hexagonal K6CrSbTe3 (space group P63mc, #186) by r2SCANh → maximum atomic magnetic moment μ_max 3.58 Bohr magnetons, saturation magnetic polarisation Js 0.08 T